{"formula": "YCrNpO6", "sg": "P-31c", "xc": "r2SCAN shifted to the HSE06 gap", "photon energy hν at the 1 per micron onset of direct absorption [eV]": 3.10, "calculated optical absorption onset relative to E_g [eV]": 0.16, "photon energy hν at the 10 per micron onset of direct absorption [eV]": 3.35, "direct optical absorption coefficient α at λ = 589 nm [per μm]": 0.00, "maximum theoretical PV efficiency for a 0.5-micrometer-thick absorber (direct absorption only) [%]": 3.4}
{"formula": "Cs4Ga2S5", "sg": "P-1", "xc": "r2SCAN+rVV10 shifted to the HSE06 gap", "photon energy hν at the 1 per micron onset of direct absorption [eV]": 4.15, "calculated optical absorption onset relative to E_g [eV]": 0.23, "photon energy hν at the 10 per micron onset of direct absorption [eV]": 4.60, "direct optical absorption coefficient α at λ = 589 nm [per μm]": 0.00, "maximum theoretical PV efficiency for a 0.5-micrometer-thick absorber (direct absorption only) [%]": 0.0}
{"formula": "Bi2O3 (bismuth trioxide)", "sg": "Pbcn", "xc": "r2SCAN shifted to the HSE06 gap", "photon energy hν at the 1 per micron onset of direct absorption [eV]": 3.31, "calculated optical absorption onset relative to E_g [eV]": 0.34, "photon energy hν at the 10 per micron onset of direct absorption [eV]": 4.01, "direct optical absorption coefficient α at λ = 589 nm [per μm]": 0.00, "maximum theoretical PV efficiency for a 0.5-micrometer-thick absorber (direct absorption only) [%]": 2.0}
{"formula": "CsBiMgI6", "sg": "P312", "xc": "r2SCAN+rVV10 shifted to the HSE06 gap", "photon energy hν at the 1 per micron onset of direct absorption [eV]": 3.68, "calculated optical absorption onset relative to E_g [eV]": 0.03, "photon energy hν at the 10 per micron onset of direct absorption [eV]": 3.74, "direct optical absorption coefficient α at λ = 589 nm [per μm]": 0.00, "maximum theoretical PV efficiency for a 0.5-micrometer-thick absorber (direct absorption only) [%]": 0.6}